DFT results

formula	case	method	remark	result
hydroxylated monoclinic HfO2(-111), with 2.3 terminal OH and 2.3 bridging OH per nm²	O atom (in C6H15O3Ti; bonded to C and Ti) of the adsorbed product of the step O-Ti(OiPr)3* + H2O → O-Ti(OH)(OiPr)2* + iPrOH (earlier: Ti(OiPr)4 binds at O-H and loses OiPr as iPrOH), coverage 0.76 per nm²	PBEsol ΔSCF on r2SCAN+rVV10 geometries	its lab check passed, but had no case like this; the product may have lower forms	core-level O 1s binding energy (from the vacuum level of the adsorbate-free surface, calibrated to one measured line) 536.44 eV; core-level O 1s binding-energy shift (relative to the substrate's own line) 1.09 eV
clean W(110) surface	O atom (in C3NiO3; bonded to C) of the adsorbed product of the step Ni(CO)4 → Ni(CO)3* + CO*, surface coverage 0.88 nm⁻²	RPBE ΔSCF on r2SCAN+rVV10 geometries	its lab check passed, but had no case like this; the product may have lower forms; a charge-transfer final state, so the main line may lie higher	core-level O 1s binding energy (from the Fermi level, calibrated to one measured line) 532.61 eV
(111)-oriented TiN with one NH on every N site of the next growth layer	O atom (in H2O, which has no bond to the surface; bonded to 2 H; accepting an H bond from N, donating an H bond to O) of reacted H2O2 (split into O (on Ti) and H2O (with no bond to the surface)), surface coverage 1.08 nm⁻²	r2SCAN ΔSCF on r2SCAN+rVV10 geometries	its lab check passed, but had no case like this; an idealized termination; other products may be lower; a charge-transfer final state, so the main line may lie higher	core-level O 1s binding energy (from the Fermi level, calibrated to one measured line) 533.19 eV
α-cristobalite SiO2(101) with 2.4 OSiMe3 and 2.4 OH per nm²	O atom (in O2S; bonded to S, and to Si of the surface) of reacted SO2 (turned into CH3O2S (with CH3 from the slab, on Si)), coverage 0.61 per nm²	HSE06 ΔSCF on r2SCAN+rVV10 geometries	its lab check passed, but had no case like this; one of several forms of this termination; other products may be lower	core-level O 1s binding energy (from the vacuum level of the adsorbate-free surface, calibrated to one measured line) 536.98 eV; core-level O 1s binding-energy shift (relative to the substrate's own line) -0.25 eV